DFT results

With hybrid DFT (HSE06), we obtain for Ba₂MgSb₂ (barium magnesium antimonide) (space group Ibam) a calculated direct band gap of 1.17 eV.
Calculations on YbNiSn intermetallic (space group Pnma) with DFT (r2SCAN) yield a net magnetization of 0.0 μB/atom. As measured, it has a saturation moment per atom of 0.283 μB (TiNiSi type, ordered moment).
Calculations on K₂CuCl₂F₂ (space group Cmce) with r²SCAN+rVV10 (remark: the magnetic order is undecided) yield a largest local moment of 0.69 Bohr magnetons, a magnetization of 0.09 T and a FM stabilisation energy against the most favourable competing order of 0.0 meV per magnetic atom.
Calculations on IrPSe (space group Pca21) with HSE06+D3 yield a net magnetization of 0.0 μB/atom.
With r²SCAN+U, we obtain for K3Mg2Ti2F13 (space group Amm2) a largest local moment of 0.68 Bohr magnetons, a magnetization of 0.00 T and a FM stabilisation energy against the most favourable competing order of -21 meV per magnetic atom.
With DFT (r2SCAN), we obtain for Fe₂AlO₄ spinel a formation energy per atom of -2.1 eV per atom.
Calculations on Cs₂NaLuCl₆ double perovskite (space group Fm-3m) with PBE0 yield a net magnetization of 0.0 μB/atom.
Calculations on Cs3LiPb4 (space group Cmcm) with DFT (r2SCAN) yield a D_calc of 5.38 g/cm^3 and an E_coh per atom of 2.24 eV per atom.